DFT results

Co1 Fe1 Mn14 (P4/mmm) by r2SCAN meta-GGA -> mean atoms-in-molecules (AIM) charge on Mn 0.07 e, mean atoms-in-molecules (AIM) charge on Fe -0.39 e, mean atoms-in-molecules (AIM) charge on Co -0.62 e
C1 Hf1 Sb1 Ti1 (P63mc) by r2SCAN meta-GGA -> mean atoms-in-molecules (AIM) charge on Hf 1.68 e, mean atoms-in-molecules (AIM) charge on Ti 1.51 e, mean atoms-in-molecules (AIM) charge on C -2.18 e, mean atoms-in-molecules (AIM) charge on Sb -1.00 e
Eu1 H6 Mg2 (P4/mmm) by r2SCAN meta-GGA -> mean atoms-in-molecules (AIM) charge on Eu 1.43 e, mean atoms-in-molecules (AIM) charge on Mg 1.67 e, mean atoms-in-molecules (AIM) charge on H -0.79 e
Am6 Cd1 S14 Si2 (P3) by r2SCAN meta-GGA -> mean atoms-in-molecules (AIM) charge on Cd 0.91 e, mean atoms-in-molecules (AIM) charge on Am 1.79 e, mean atoms-in-molecules (AIM) charge on Si 2.72 e, mean atoms-in-molecules (AIM) charge on S -1.22 e
Ga4 La2 Ni5 (Fmmm) by r2SCAN meta-GGA -> mean atoms-in-molecules (AIM) charge on La 1.49 e, mean atoms-in-molecules (AIM) charge on Ni -0.53 e, mean atoms-in-molecules (AIM) charge on Ga -0.08 e
S6 Sn1 Y3 (Cmc21) by r2SCAN meta-GGA -> mean atoms-in-molecules (AIM) charge on Y 2.05 e, mean atoms-in-molecules (AIM) charge on Sn 1.30 e, mean atoms-in-molecules (AIM) charge on S -1.24 e
Co1 Ni1 Ti4 (F-43m) by r2SCAN meta-GGA -> mean atoms-in-molecules (AIM) charge on Ti 0.99 e, mean atoms-in-molecules (AIM) charge on Co -2.18 e, mean atoms-in-molecules (AIM) charge on Ni -1.73 e
Ag1 Pd1 S4 Sn1 (Imma) by r2SCAN meta-GGA -> mean atoms-in-molecules (AIM) charge on Ag 0.45 e, mean atoms-in-molecules (AIM) charge on Pd 0.56 e, mean atoms-in-molecules (AIM) charge on Sn 1.66 e, mean atoms-in-molecules (AIM) charge on S -0.67 e